crystal; space group; case; theory; remark; result
amorphous Si2N2O with 1.7 NH2, 3.4 OH and 3.4 NH per nm²; -; "surface N atom (bonded to 2 Si, and to O of the adsorbate; 3.4 Å below the adsorbate-free surface's top heavy atom) beside reacted O2 (split into O (on N) and O (on Si)), coverage 0.85 per nm²"; r2SCAN on r2SCAN+rVV10 geometries; "one small patch, and a learned potential made the glass; the surface is metastable, as it has a lower form; other products may be lower"; Bader charge on N in the ground state -1.08 e
bare Al(111); -; "N atom (bonded to 2 C and Zr; one of 2 alike) of intact adsorbed Zr(NMe2)4, coverage 0.91 per nm²"; r2SCAN on r2SCAN+rVV10 geometries; -; Bader charge on N in the ground state -1.27 e
bare β-Si3N4(0001); -; "N atom (bonded to 2 C and Hf, and to Si of the surface; one of 3 alike) of intact adsorbed Hf(NEtMe)4, coverage 0.67 per nm²"; r2SCAN on r2SCAN+rVV10 geometries; "the surface is metastable, as it has a lower form; partly dissociated, with a bond stretched by over 18%"; "Bader charge on N in the ground state -1.48 e; final-state partial charge on N from Bader analysis, including the charge of the core hole -1.31 e; adsorbate's uptake of Bader electrons in response to core ionisation (overstates the charge transfer) 0.23; CLS_max − CLS_min for N 1s over like atoms (initial state) 0.11 eV"
NiSi₂; Fm3̄m; N trapped at a vacancy of Ni, N in 3-fold Si coordination; r2SCAN; -; "Bader charge on N -2.28 e; volume of the N atom's Bader basin 13.3 Å^3"
wurtzite GaN; P63mc; Al on Ga's site next to interstitial N, charge +3, atom: N with 1 N at 1.14 Å and 1 Al at 1.92 Å, part of the defect; r2SCAN; -; ground-state Bader charge of N -0.24 e
hydroxylated β-Ga2O3(010), with 5.8 terminal OH and 5.8 bridging OH per nm²; -; "N atom (in C4H13N2OSn; bonded to 2 C and Sn) of the adsorbed product of the step O-Sn(NMe2)3* + H2O → O-Sn(NMe2)2(OH)* + HNMe2 (earlier: Sn(NMe2)4 binds at O-H and loses NMe2 as HNMe2), coverage 0.73 per nm²"; r2SCAN on r2SCAN+rVV10 geometries; the product may have lower forms; "Bader charge on N in the ground state -1.27 e; final-state partial charge on N from Bader analysis, including the charge of the core hole -1.18 e; adsorbate's uptake of Bader electrons in response to core ionisation (overstates the charge transfer) 0.22"
HfZrO₄; Pc; pair made of a nitrogen-for-oxygen substitution and a gallium-for-hafnium substitution, polar orthorhombic phase, Hf and Zr in alternate (001) planes, charge +2, on the O site with 2 Hf at 2.12 to 2.24 Å and 2 Zr at 2.15 to 2.26 Å, atom: N with 2 O at 1.44 to 1.47 Å, 1 Ga at 1.96 Å and 2 Zr at 2.44 to 2.84 Å, part of the defect; r2SCAN; -; ground-state Bader charge of N -0.22 e
clean Ge(100)-p(2×2) with buckled dimers; -; "N atom (bonded to 2 C and Sn, and to Ge of the surface; one of 2 alike) of intact adsorbed Sn(NMe2)4, surface concentration Γ = 0.78 nm⁻²"; r2SCAN on r2SCAN+rVV10 geometries; at best metastable, as a reacted form is lower; Bader charge on N in the ground state -1.25 e